DFT results

Ag1 As1 Cu1 O4 (space group I-4), +4.5% shear deformation between [100] and [001] by PBEsol+SOC → computed E_g 0.00 eV
LaAuSi (space group P63mc) by GGA-PBEsol → bulk modulus K 95 GPa
Cl1 F1 I1 Y1 (space group R3m) by rVV10 → density 4.527 g/cm3, average distance from each atom to its closest neighbor 2.687 Å, a 4.027 Å, lattice parameter c 21.17 Å, average distance from the Y site to its 3 nearest neighbors 2.325 Å
Al2 Cd3 La1 (space group P6/mmm) by HSE → frequency of the lowest Γ-point optical mode (negative values denote imaginary frequencies) 31.13 1/cm
H2 Se1 Sr2 (space group I4/mmm) by r²SCAN → a 3.965 Å, lattice parameter c 12.88 Å, density 4.200 g/cm3, average distance from each atom to its closest neighbor 2.624 Å, minimum distance from Se to its nearest neighbors 3.322 Å, largest Se–ligand distance in the first coordination shell 3.322 Å
N2 Na1 Ta1 (space group R-3m) by PET-OMAD-S (machine-learned potential) → elastic stiffness constant C44 50.74 GPa, Voigt-Reuss-Hill Poisson ratio ν_VRH 0.222, longitudinal sound velocity v_l (polycrystalline) 5.653 km/s, S-wave velocity of the polycrystalline material 3.381 km/s, θ_D from elastic constants 488.7 K
Cd1 K2 Se4 Si1 (space group I-42m) by BEEF-vdW → V/N 29.0 A^3/atom
Cs1 Sc1 Se2 (space group R-3m) by GGA-PBEsol → V/N 28.0 A^3/atom